1. wet-etch step in which aqueous HF2⁻ breaks the Si-O bond of the SiO2 cluster model SiF3-OSi(OH)3, 6 additional explicit water molecules, 1 M etchant, associative pathway, not the lowest path found: PBE0-D3(BJ)/SMD//B3LYP-D4 (remark: this method missed its lab check; rough, as a constrained structure stands in for a saddle) Gibbs free energy of activation ΔG‡ at 25 °C for the greatest climb from the reactants or any previously reached minimum 36.0 kJ mol⁻¹
2. Ge–Ge oxidation in Ge(GeH3)2(OH)–GeH3 (Ge cluster model) by ClO⁻(aq), microsolvated by 3 additional waters, 1 mol/L etchant, concerted oxidation: LC-ωPBE-D3(BJ)/SMD//B3LYP-D4 (remark: this method missed its lab check; only the oxidant's O transfer was searched, and its Cl transfer may be much faster; ωB97M-V's barriers for Ge and SiGe are far above those from measured etch rates) Gibbs free energy of activation ΔG‡ at 25 °C for the greatest climb from the reactants or any previously reached minimum 113.3 kJ mol⁻¹, lg(k/s⁻¹) per bond from Eyring theory at 25 °C and c(etchant) = 1 mol/L -7.1
3. Si-Si bond of the SiGe cluster model SiF3-Si(SiH3)(GeH3)2 undergoing oxidation by HO2⁻ in aqueous solution, 3 addl. explicit H2O, 1 M etchant, alt. path (not lowest found), stepwise oxidation: PBE0-D3(BJ)/SMD//B3LYP-D4 (remark: this method missed its lab check; rough, as a constrained structure stands in for a saddle) Gibbs free energy of activation ΔG‡ at 25 °C for the greatest climb from the reactants or any previously reached minimum 54.0 kJ mol⁻¹
4. Si–O bond cleavage in Si(OH)3-OGe(OH)3 (a cluster model of SiGe oxide) by H3PO4 and H3O⁺ in aqueous solution, explicit solvation by 3 extra waters, 1 molar etchant in preassociated form, associative channel: ωB97M-V/SMD//B3LYP-D4 (remark: this method missed its lab check) Gibbs free energy of activation ΔG‡ at 25 °C for the greatest climb from the reactants or any previously reached minimum 61.3 kJ mol⁻¹, per-bond log10 TST rate (rate in s⁻¹) for 1 M preassociated etchant at T = 25 °C 2.0
5. the aqueous cleavage of the In-P bond of In(OH)2(H2O)-PH2 (a cluster model of InP) by HF, 1 further explicit water, etchant at 1 mol/L, a path on which the metal first binds the new group: LC-ωPBE-D3(BJ)/SMD//B3LYP-D4 (remark: this method missed its lab check; the metal has fewer neighbors than in many solids, so may react far more easily than its film; the metal may hold too few waters; ωB97M-V's barriers on metals are below measured ones) Gibbs energy of activation at 25 °C taken as the largest increase from the reactants or any preceding minimum on or off the reaction path 78.3 kJ mol⁻¹, lg(k/s⁻¹) per bond from Eyring theory at 25 °C and c(etchant) = 1 mol/L -0.9
6. attack by H2F3⁻(aq) on the SiON model cluster Si(NH2)3-OSiH3 with rupture of the Si–O bond, microsolvated by 3 extra waters, 1 mol/L etchant, associative route: ωB97M-V/SMD//B3LYP-D4 (remark: this method missed its lab check; probably overstates the barrier, as another protonated group would leave first) Gibbs energy of activation at 25 °C taken as the largest increase from the reactants or any preceding minimum on or off the reaction path 84.5 kJ mol⁻¹, lg(k/s⁻¹) per bond from Eyring theory at 25 °C and c(etchant) = 1 mol/L -2.0
7. Si–Si bond scission by OH⁻ in water for the silicon model cluster Si(SiH3)(OH)2–SiH3, microsolvated by 2 extra waters, 1 mol/L etchant, associative route: DLPNO-CCSD(T)/CBS//B3LYP-D4 plus ωB97M-V/SMD solvation (remark: this method missed its lab check) Gibbs free energy of activation ΔG‡ at 25 °C for the greatest climb from the reactants or any previously reached minimum 52.6 kJ mol⁻¹, lg(k/s⁻¹) per bond from Eyring theory at 25 °C and c(etchant) = 1 mol/L 3.6
8. hydrolytic cleavage of the silicon–oxygen bond of the SiO2 model compound Si(OH)3-OSiH3 by H3O⁺ in aqueous acid, 4 additional explicit water molecules, 1 M etchant, associative pathway, not the lowest path found: ωB97M-V/SMD//B3LYP-D4 (remark: this method missed its lab check; probably too high, as the hydronium must stay beside the bond) Gibbs free energy of activation ΔG‡ at 25 °C for the greatest climb from the reactants or any previously reached minimum 89.9 kJ mol⁻¹
9. Si–N bond-breaking reaction between HF and SiF3-NHSiH3 (silicon nitride in the cluster approximation) under aqueous conditions, 4 additional explicit water molecules, 1 M etchant, associative pathway, not the lowest path found: ωB97M-V/SMD//B3LYP-D4 (remark: this method missed its lab check; ωB97M-V's Si-N barriers are far below those from measured etch rates) Gibbs free energy of activation ΔG‡ at 25 °C for the greatest climb from the reactants or any previously reached minimum 46.4 kJ mol⁻¹
10. Ti-N scission by H3PO4 at an oxidized Ti nitride surface (aqueous, cluster model TiF3-NH2), +3 explicit H₂O, c(etchant) = 1 mol/L, metal first coordinates the entering group, alternative to the most favorable path found: ωB97M-V/SMD//B3LYP-D4 (remark: this method missed its lab check; the metal has fewer neighbors than in many solids, so may react far more easily than its film; the metal may hold too few waters; ωB97M-V's barriers on metals are below measured ones) Gibbs free energy of activation ΔG‡ at 25 °C for the greatest climb from the reactants or any previously reached minimum 50.6 kJ mol⁻¹
11. Si–H bond cleavage in the silicon cluster model SiH(SiH3)(OH)-H by HF2⁻ in aqueous solution, microsolvated by 3 extra waters, 1 mol/L etchant, associative route: ωB97M-V/C-PCM//B3LYP-D4 (remark: this method missed its lab check) Gibbs free energy of activation ΔG‡ at 25 °C for the greatest climb from the reactants or any previously reached minimum 57.8 kJ mol⁻¹, lg(k/s⁻¹) per bond from Eyring theory at 25 °C and c(etchant) = 1 mol/L 2.7
12. the aqueous cleavage of the Hf-O bond of Hf(OH)3-OAl(OH)2(H2O) (a cluster model of doped or mixed HfO2) by HCl, 3 further explicit waters, etchant at 1 mol/L, its parts already together, an alternative to the lowest path found, a path on which the metal first binds the new group: LC-ωPBE-D3(BJ)/SMD//B3LYP-D4 (remark: this method missed its lab check; the metal has fewer neighbors than in many solids, so may react far more easily than its film; the metal may hold too few waters; ωB97M-V's barriers on metals are below measured ones; forms with a further bridge, which can be much lower, were left out) Gibbs free energy of activation ΔG‡ at 25 °C for the greatest climb from the reactants or any previously reached minimum 60.7 kJ mol⁻¹
13. SiHF2-SiH3 + ClO⁻ reaction in water (Si–Si bond oxidation, silicon cluster model), 3 addl. explicit H2O, 1 M etchant, alt. path (not lowest found), stepwise oxidation: ωB97M-V/C-PCM//B3LYP-D4 (remark: this method missed its lab check; rough, as a constrained structure stands in for a saddle; only the oxidant's O transfer was searched, and its Cl transfer may be much faster) Gibbs free energy of activation ΔG‡ at 25 °C for the greatest climb from the reactants or any previously reached minimum 50.9 kJ mol⁻¹
14. aqueous germanium–hydrogen bond oxidation in the Ge(SiH3)3–H cluster model of SiGe with ClO⁻ as the oxidizing agent, microsolvated by 3 additional waters, 1 mol/L etchant, concerted oxidation: r²SCAN-D4/SMD//B3LYP-D4 (remark: this method missed its lab check; B3LYP-D4 and ωB97M-V disagree, so the saddle may be misplaced; only the oxidant's O transfer was searched, and its Cl transfer may be much faster; ωB97M-V's barriers for Ge and SiGe are far above those from measured etch rates) Gibbs free energy of activation ΔG‡ at 25 °C for the greatest climb from the reactants or any previously reached minimum 60.7 kJ mol⁻¹, lg(k/s⁻¹) per bond from Eyring theory at 25 °C and c(etchant) = 1 mol/L 2.2
15. NH3-assisted Si-N hydrolysis step in aqueous etching of SiCN (modeled by the Si(CH3)3-NHSiH3 cluster), adduct-free direct alternative to the lowest reaction path identified, at 1 M etchant with 3 more explicit waters: ωB97M-V/C-PCM//B3LYP-D4 (remark: this method missed its lab check; ωB97M-V's Si-N barriers are far below those from measured etch rates) Gibbs free energy of activation ΔG‡ at 25 °C for the greatest climb from the reactants or any previously reached minimum 134.1 kJ mol⁻¹
16. aq. H2O2 oxidation of GeH2(SiH3)-SiH3 (Ge-Si bond, SiGe cluster model), etchant 1 mol/L, concerted oxidation, no added explicit water molecules: PBE0-D3(BJ)/SMD//B3LYP-D4 (remark: this method missed its lab check; another saddle is lower in this method; ωB97M-V's barriers for Ge and SiGe are far above those from measured etch rates) Gibbs free energy of activation ΔG‡ at 25 °C for the greatest climb from the reactants or any previously reached minimum 164.3 kJ mol⁻¹, lg(k/s⁻¹) per bond from Eyring theory at 25 °C and c(etchant) = 1 mol/L -16.0
17. Zr–O bond cleavage in Zr(OH)3-OZr(OH)3 (a cluster model of ZrO2) by HF in aqueous solution, plus 4 explicit H2O, etchant conc. 1 M, route beginning with attachment of the incoming group to the metal: LC-ωPBE-D3(BJ)/SMD//B3LYP-D4 (remark: this method missed its lab check; the metal has fewer neighbors than in many solids, so may react far more easily than its film; the metal may hold too few waters; ωB97M-V's barriers on metals are below measured ones; forms with a further bridge, which can be much lower, were left out) Gibbs free energy of activation ΔG‡ at 25 °C for the greatest climb from the reactants or any previously reached minimum 52.3 kJ mol⁻¹, lg(k/s⁻¹) per bond from Eyring theory at 25 °C and c(etchant) = 1 mol/L 3.6
18. the aqueous cleavage of the Si-O bond of Si(OH)2F-OH by OH⁻, 3 further explicit waters, etchant at 1 mol/L, associative path: r²SCAN-D4/SMD//B3LYP-D4 (remark: this method missed its lab check) Gibbs free energy of activation ΔG‡ at 25 °C for the greatest climb from the reactants or any previously reached minimum 46.5 kJ mol⁻¹, lg(k/s⁻¹) per bond from Eyring theory at 25 °C and c(etchant) = 1 mol/L 4.7
19. the aqueous cleavage of the Si-O bond of SiF3-OHf(OH)3 (a cluster model of a silicate of Hf) by HF2⁻, 3 further explicit waters, etchant at 1 mol/L, associative path: r²SCAN-D4/SMD//B3LYP-D4 (remark: this method missed its lab check; the metal has fewer neighbors than in many solids, so may react far more easily than its film; the metal may hold too few waters; forms with a further bridge, which can be much lower, were left out) Gibbs free energy of activation ΔG‡ at 25 °C for the greatest climb from the reactants or any previously reached minimum 53.2 kJ mol⁻¹, lg(k/s⁻¹) per bond from Eyring theory at 25 °C and c(etchant) = 1 mol/L 3.5
20. hydrolytic cleavage of the indium–nitrogen bond of the InN model compound In(NH2)2(NH3)-NHIn(NH2)2(NH3) by H3O⁺ in aqueous acid, reactants plus 3 explicit H2O, etchant conc. 1 M, hydrolysis route: PBE0-D3(BJ)/SMD//B3LYP-D4 (remark: this method missed its lab check; the metal has fewer neighbors than in many solids, so may react far more easily than its film; the metal may hold too few waters; ωB97M-V's barriers on metals are below measured ones; forms with a further bridge, which can be much lower, were left out) Gibbs free energy of activation ΔG‡ at 25 °C for the greatest climb from the reactants or any previously reached minimum 73.8 kJ mol⁻¹, lg(k/s⁻¹) per bond from Eyring theory at 25 °C and c(etchant) = 1 mol/L -0.1
21. aqueous oxidation of the Si-Sb bond of Si(OH)3-SbH2 (a cluster model of antimony-doped silicon) by peracetic acid, 3 further explicit waters, etchant at 1 mol/L, a third alternative to the lowest path found, multistep oxidation: r²SCAN-D4/SMD//B3LYP-D4 (remark: this method missed its lab check; rough, as a constrained structure stands in for a saddle) Gibbs free energy of activation ΔG‡ at 25 °C for the greatest climb from the reactants or any previously reached minimum 38.5 kJ mol⁻¹
22. aqueous cleavage of the Si-O bond of Si(CH=CH2)(CH3)2-OSiH3 (a cluster model of a silylated oxide or low-k film) by HF with H3O⁺, with 3 extra waters treated explicitly, 1 mol L⁻¹ preassembled etchant, direct pathway involving no adduct: PBE0-D3(BJ)/SMD//B3LYP-D4 (remark: this method missed its lab check) Gibbs free energy of activation ΔG‡ at 25 °C for the greatest climb from the reactants or any previously reached minimum 84.4 kJ mol⁻¹, per-bond log10 TST rate (rate in s⁻¹) for 1 M preassociated etchant at T = 25 °C -2.0
23. aqueous oxidation of the Si-Ge bond of Si(OH)2-Ge on an edge of a ten-atom cage cut from silicon and capped with H, as on a (100) face, with Si elsewhere (a cluster model of SiGe) by peracetic acid, microsolvated by 3 additional H2O, c(etchant) = 1 mol/L, oxidation in multiple steps: r²SCAN-D4/SMD//B3LYP-D4 (remark: this method missed its lab check; ωB97M-V's barriers for Ge and SiGe are far above those from measured etch rates) Gibbs free energy of activation ΔG‡ at 25 °C for the greatest climb from the reactants or any previously reached minimum 53.8 kJ mol⁻¹, lg(k/s⁻¹) per bond from Eyring theory at 25 °C and c(etchant) = 1 mol/L 3.4
24. Si-H bond oxidation by H2O2 in aqueous solution (Si cluster model SiH(SiH3)2-H), microsolvated by 4 additional H2O, c(etchant) = 1 mol/L, oxidation in multiple steps: ωB97M-V/SMD//B3LYP-D4 (remark: this method missed its lab check) Gibbs free energy of activation ΔG‡ at 25 °C for the greatest climb from the reactants or any previously reached minimum 145.0 kJ mol⁻¹, lg(k/s⁻¹) per bond from Eyring theory at 25 °C and c(etchant) = 1 mol/L -12.6, common logarithm of the per-bond second-order rate constant k2 in L mol⁻¹ s⁻¹ (Eyring theory, 25 °C, infinite dilution) -12.6